Calculated properties

Formula  Symmetry  Case  Theory  Result
VCoSr₂O₆  #123  external pressure of 4 GPa  DFT-PBEsol  ΔV/V0 -2.200 %
VBiO₄  #115  -  DFT-PBE  total density of states (TDOS) at EF 0.166 states/eV per atom
ordered Cd₀.₅Hg₀.₅Te  #156  (0001)-plane biaxial strain: +1%  Stillinger-Weber (force field)  mean atomic volume 34.2 Å3/atom
InGa2P3  Cmc21  -1% uniaxial strain along [100]  HSE06@PBE  calculated bandgap 1.78 eV
WTaS₄  -  nanosheet  DFT-PBE  unit-cell parameter a 3.273 angstrom; lattice parameter b 5.681 angstrom; nearest-neighbor distance averaged over all atoms 2.436 angstrom; thickness between the outermost atoms 3.136 angstrom; minimum first-shell coordination distance d_min of Ta 2.457 angstrom; longest Ta–X distance (X = first-shell neighbor) 2.479 angstrom
Ca3P2  P-3m1  +2% uniaxial strain along [11-20]  DFT-PBEsol  effective mass of electrons 0.49 m0
MoTiN₂  #9  -  DFT (r2SCAN)  enthalpy of formation -1.11 eV per atom
TiSi  #65  under uniaxial strain of -0.8% in the [001] direction  DFT-PBE  longest Ti–X distance (X = first-shell neighbor) 2.841 angstrom; mean transverse normal strain 0.335 %